First-principles data

Formula, System, Functional, Remark, Result
"NH2/OH/NH-terminated amorphous Si2N2O (1.7, 3.4 and 3.4 groups/nm², respectively)", "tricarbonyl(trimethylenemethane)ruthenium adsorbed, 1.18 nm² periodic slab, gas held at 10 Pa", transition-state theory on optB88-vdW//r²SCAN+rVV10, not checked against measurements; one patch of a glass that a learned potential made; the slab has a lower form, "lg θeq for molecular adsorption at 250 °C, with no reactions considered -5.8"
OH-terminated amorphous HfO2 (6.7 OH nm⁻²), "bis(ethylcyclopentadienyl)ruthenium adsorbed on a full inhibitor layer of acetic acid (bound by AcOH + OH* → C2H3O2* + H2O; 6.7 per nm²), 1.19 nm² periodic slab, gas held at 10 Pa", transition-state theory on optB88-vdW//r²SCAN+rVV10, not checked against measurements; one patch of a glass that a learned potential made; with estimated vibrations, "lg θeq for molecular adsorption at 250 °C, with no reactions considered -6.0"
Ge(100) (2×1) reconstructed surface with every dimer atom capped by one H, "PCl3 adsorbed, 1.28 nm² periodic slab, gas held at 10 Pa", transition-state theory on optB88-vdW//r²SCAN+rVV10, not checked against measurements, "lg θeq for molecular adsorption at 250 °C, with no reactions considered -9.0"
W(110) (clean surface), "bis(ethylcyclopentadienyl)ruthenium adsorbed on a full inhibitor layer of trimethoxy(propyl)silane (bound by Si(nPr)(OMe)3 → SiC5H13O2* + CH2O* + ½ H2; 2.0 per nm²), 1.48 nm² periodic slab, gas held at 10 Pa", transition-state theory on optB88-vdW//r²SCAN+rVV10, not checked against measurements; with estimated vibrations, "lg θeq for molecular adsorption at 250 °C, with no reactions considered -2.7"
Ru(0001) (clean surface), "(cyclopentadienyl)tris(dimethylamido)hafnium adsorbed on a full inhibitor layer of trimethylamine (bound by NMe3 → C3H8N* + ½ H2; 3.2 per nm²), 1.57 nm² periodic slab, gas held at 10 Pa", transition-state theory on optB88-vdW//r²SCAN+rVV10, not checked against measurements; with estimated vibrations, "lg θeq for molecular adsorption at 250 °C, with no reactions considered -6.6"
bare Mo(110), "(diisopropylamino)silane adsorbed on a full inhibitor layer of butanethiol (bound by BuSH → C4H9S* + ½ H2; 5.9 per nm²), less one molecule per cell,, 1.54 nm² cell, gas at 10 Pa", transition-state theory on rev-vdW-DF2//r²SCAN+rVV10, not checked against measurements; with estimated vibrations, "lg θeq for molecular adsorption at 250 °C, with no reactions considered -10.3"
Cu(111) (clean surface), "AlCl3 adsorbed on a full inhibitor layer of butanethiol (bound by BuSH → C4H9S* + ½ H2; 6.1 per nm²), 1.48 nm² periodic slab, gas held at 10 Pa", transition-state theory on rev-vdW-DF2//r²SCAN+rVV10, not checked against measurements; with estimated vibrations, "lg θeq for molecular adsorption at 250 °C, with no reactions considered -9.2"
a-Si3N4 with 4.3 NH2/nm² and 4.3 NH/nm², "(1,3-cyclohexadiene)(p-cymene)ruthenium adsorbed, 1.16 nm² periodic slab, gas held at 10 Pa", transition-state theory on rev-vdW-DF2//r²SCAN+rVV10, not checked against measurements; one patch of a glass that a learned potential made; the slab has a lower form, "lg θeq for molecular adsorption at 250 °C, with no reactions considered -6.7"
OH-terminated amorphous Ta2O5 (4.7 OH nm⁻²), "HfCl4 adsorbed on a full inhibitor layer of butanethiol (bound by BuSH + OH* → C4H9S* + H2O; 3.1 per nm²), less one molecule per cell,, 1.27 nm² periodic slab, gas held at 10 Pa", transition-state theory on ωB97M-V//r²SCAN+rVV10, not checked against measurements; one patch of a glass that a learned potential made; the slab has a lower form; with estimated vibrations, "lg θeq for molecular adsorption at 250 °C, with no reactions considered 0.0"
amorphous SiO2 with 4.1 OH per nm², "bis(tert-butylimido)bis(dimethylamido)molybdenum adsorbed on a full inhibitor layer of (dimethylamino)trimethylsilane (bound by SiMe3(NMe2) + H* → SiC3H9* + C2H7N; 2.8 per nm²), less one molecule per cell,, 1.45 nm² cell, gas at 10 Pa", transition-state theory on optB88-vdW//r²SCAN+rVV10, not checked against measurements; one patch of a glass that a learned potential made; the slab has a lower form; with estimated vibrations, "lg θeq for molecular adsorption at 250 °C, with no reactions considered -6.6"
OH-terminated amorphous Al2O3 (7.2 OH nm⁻²), "MoO2Cl2 adsorbed on a full inhibitor layer of butanoic acid (bound by nPrCOOH + OH* → C4H7O2* + H2O; 4.5 per nm²), 1.11 nm² periodic slab, gas held at 10 Pa", transition-state theory on r²SCAN+rVV10, not checked against measurements; one patch of a glass that a learned potential made; the slab has a lower form; with estimated vibrations, "lg θeq for molecular adsorption at 400 °C, with no reactions considered -9.8"
hydroxylated w-ZnO(0001) with 5.6 bridging OH nm⁻², "RuO4 adsorbed, 1.08 nm² periodic slab, gas held at 10 Pa", transition-state theory on HSE06-D3(BJ)//r²SCAN+rVV10, not checked against measurements; includes a rearrangement of the surface; the polar slab has an unscreened field, "lg θeq for molecular adsorption at 250 °C, with no reactions considered -4.6"
hydroxylated monoclinic ZrO2(-111) with 4.5 bridging OH nm⁻², "bis(ethylcyclopentadienyl)ruthenium adsorbed on a full inhibitor layer of acetylacetone (enol) (bound by Hacac + OH* → C5H7O2* + H2O; 3.0 per nm²), less one molecule per cell,, 1.33 nm² periodic slab, gas held at 10 Pa", transition-state theory on rev-vdW-DF2//r²SCAN+rVV10, not checked against measurements; the reference layer relaxed to a lower form; with estimated vibrations, "lg θeq for molecular adsorption at 250 °C, with no reactions considered -8.0"
"bare NiSi(010) surface, indexed in Pnma with b as the shortest axis", "butanethiol adsorbed, 1.13 nm² periodic slab, gas held at 10 Pa", transition-state theory on rev-vdW-DF2//r²SCAN+rVV10, not checked against measurements; the slab has a lower form, "lg θeq for molecular adsorption at 250 °C, with no reactions considered -2.7"
Pt(111) (clean surface), "tetrakis(dimethylamido)hafnium adsorbed on a full inhibitor layer of acetylacetone (enol) (bound by Hacac → C5H7O2* + ½ H2; 2.4 per nm²), 1.67 nm² periodic slab, gas held at 10 Pa", transition-state theory on optB88-vdW//r²SCAN+rVV10, not checked against measurements; with estimated vibrations, "lg θeq for molecular adsorption at 250 °C, with no reactions considered -8.8"
"AlN(0001), with NH2 on three in four of the top Al atoms and NH3 on the rest", "tricarbonyl(1,3-cyclohexadiene)ruthenium adsorbed, 1.00 nm² cell, gas at 10 Pa", transition-state theory on ωB97M-V//r²SCAN+rVV10, not checked against measurements; the polar slab has an unscreened field, "lg θeq for molecular adsorption at 250 °C, with no reactions considered -8.0"